DFT results

## the aqueous oxidation of the Si-H bond of Si(OH)F2-H by peracetic acid, 3 further explicit waters, etchant at 1 mol/L, multistep oxidation
LC-ωPBE-D3(BJ)/SMD//B3LYP-D4 results
remark: this method missed its lab check; in ωB97M-V/SMD it lies below a neighboring minimum, so is no barrier from that side
TS2 free energy referenced to the free reactants (H-transfer step, T = 25 °C): 33.0 kJ/mol

## aqueous cleavage of the Si-O bond of Si(OSi(OH)3)F2-OSi(OH)3 (a cluster model of SiO2) by HF, plus 3 explicit H2O, etchant conc. 1 M, proceeding associatively
PBE0-D3(BJ)/SMD//B3LYP-D4 results
remark: this method missed its lab check; in ωB97M-V/SMD it lies below a neighboring minimum, so is no barrier from that side
TS2 free energy referenced to the free reactants (H-transfer step, T = 25 °C): 22.5 kJ/mol

## H3O⁺-promoted hydrolysis of the Si–N bond of the Si3N4 model cluster Si(OH)3-NH2 in water, plus 4 explicit H2O, etchant conc. 1 M, proceeding associatively
LC-ωPBE-D3(BJ)/SMD//B3LYP-D4 results
remark: this method missed its lab check; in ωB97M-V/SMD it lies below a neighboring minimum, so is no barrier from that side
TS2 free energy referenced to the free reactants (H-transfer step, T = 25 °C): -13.7 kJ/mol

## Si(OH)-Si + HF2⁻ reaction in water (Si–Si cleavage, (111)-like corner of the H-capped Si10 cage), plus 3 explicit H2O, etchant conc. 1 M, proceeding associatively
LC-ωPBE-D3(BJ)/SMD//B3LYP-D4 results
remark: this method missed its lab check; no saddle was found, so a constrained structure stands in for it
free-energy change at 25 °C on going from the separated reactants to the second transition state (in which Si–Si breaks and H is transferred): 92.0 kJ/mol